Calculated properties

According to DFT (PBEsol), Si-doped tetragonal Hf0.5Zr0.5O2 (P42/nmc) with 6.25% of the cation sites substituted (clamped to the polar phase's (001) plane at -2% biaxial strain, in its own lowest orientation, one quasi-random Hf15Zr15Si2O64 cell) (remark: not checked against measurements; the tetragonal cell is distorted, and is tetragonal only on average) has a mean optical permittivity of 5.17.
At the r2SCAN+rVV10 level, monoclinic (P21/c) ZrO2 with Gd on 6.25% of the cation sites, Ge on 3.12% of the cation sites and compensating vacancies on 1.56% of the O sites (stress-free, one quasi-random Zr29Gd2GeO63 cell) (remark: not checked against measurements) shows a mean optical permittivity of 4.78.
At the r2SCAN+rVV10 level, gadolinium- and scandium-doped Pca2_1 HfO2 with the two dopants on 6.25% and 6.25% of the cation sites respectively and 3.12% of the O sites vacant for charge compensation (stress-free, one quasi-random Hf28Gd2Sc2O62 cell) (remark: not checked against measurements) shows a mean optical permittivity of 4.65.
According to HSE06 hybrid DFT, tetragonal P42/nmc ZrO2 co-doped with Al on 12.5% of cation sites and F on 6.25% of anion sites (stress-free, one quasi-random Zr28Al4O60F4 cell) (remark: not checked against measurements; the tetragonal cell is distorted, and is tetragonal only on average) has a mean optical permittivity of 4.41.